LaNiC2 (lanthanum nickel carbide) [Amm2]; r²SCAN, with independent particles; film's extinction coefficient k at 248 nm 1.41; film's refractive index n at 248 nm 2.09
CaV2O6 [Pbcn]; r²SCAN+U with the gap of HSE06, with independent particles; film's extinction coefficient k at 248 nm 1.44; film's refractive index n at 248 nm 2.88
ZnTiN2 (zinc titanium nitride) [I-42d]; r²SCAN with the gap of HSE06, with independent particles; film's extinction coefficient k at 248 nm 1.58; film's refractive index n at 248 nm 3.55
SnTaS2 [R-3m]; r²SCAN, with independent particles; film's extinction coefficient k at 248 nm 1.36; film's refractive index n at 248 nm 2.33
Ni2HfS4 [I41/a]; r²SCAN with the gap of HSE06, with independent particles; film's extinction coefficient k at 248 nm 1.54; film's refractive index n at 248 nm 2.98
MgTi2N3 [P-3m1]; r²SCAN, with independent particles; film's extinction coefficient k at 248 nm 1.39; film's refractive index n at 248 nm 2.62
VO2(M1) [P21/c]; r²SCAN+U with the gap of HSE06, with independent particles; film's extinction coefficient k at 248 nm 1.61; film's refractive index n at 248 nm 3.13
Ba2Ta15O32 [R-3]; r²SCAN, with independent particles; film's extinction coefficient k at 248 nm 0.55; film's refractive index n at 248 nm 2.90
NaCl-type mercury telluride; r²SCAN+rVV10, with independent particles; film's extinction coefficient k at 248 nm 2.01; film's refractive index n at 248 nm 1.06
Li2Ag4Te3 [P2/c]; r²SCAN+D4 with the gap of HSE06, with independent particles; film's extinction coefficient k at 248 nm 2.26; film's refractive index n at 248 nm 2.87
LaNiSi [I41md]; r²SCAN, with independent particles; film's extinction coefficient k at 248 nm 1.78; film's refractive index n at 248 nm 2.04
Pd2ThS4 [I41/a]; r²SCAN with the gap of HSE06, with independent particles; film's extinction coefficient k at 248 nm 1.61; film's refractive index n at 248 nm 2.49